Computed values

When a Fe atom occupying a Si lattice site (Fe_Si) in β-SiC (ground-state configuration in each charge state) is calculated with DFT-HSE06 (remark: not checked against measurements), the hydrostatic strain-induced shift in formation energy for charge state q = 0 at ΔV/V = -1.5% is 71 meV, the hydrostatic strain-induced shift in formation energy for charge state q = 0 at ΔV/V = +1.5% is -71 meV, the change in defect formation energy at -2% biaxial strain in the (001) plane, most favorable orientation, charge state 0 is 10 meV, the change in defect formation energy at +2% biaxial strain in the (001) plane, most favorable orientation, charge state 0 is -285 meV and the E_form(ε = +1%) − E_form(ε = 0), uniaxial σ ∥ [110], q = 0, lowest-energy orientation is -69 meV. We ran DFT-r2SCAN on H at the coincidence-site interface formed by Ru(0001) and WC-structure TaN(0001) with Ta termination (one solute per 1.01 nm² of interface, lattice-matched at 16:13 surface cells with a 13.9° twist, mismatch strain of 2.2% and 2.2% taken up by TaN) (remark: not checked against measurements; an idealized interface, with no sites tried inside the TaN; the host has moments that may be an artifact; the conductor would break within itself first) and found that its interstitial-solute segregation energy to the TaN fracture surface from bulk ruthenium (negative for favorable segregation) is -1.79 eV. We ran DFT-PBEsol on Ga-doped rutile TiO₂ with 1 Ga replacing Ti and 1 interstitial H per 8 formula units (space group P1, fully optimized lattice, most stable atomic arrangement found) (remark: not checked against measurements) and found that its computed band gap Eg is 2.2 eV. We ran optB88-vdW//rev-vdW-DF2 on the reaction Ru(dmpd)2* → Ru(CH3C(CH2)CHC(CH2)CH2)(dmpd)* + H* on Ru(10-15) (dmpd: 2,4-dimethylpentadienyl) (remark: this method puts whole depositions too far uphill) and found that its reaction energy for separately adsorbed reactants and products is -1.51 eV.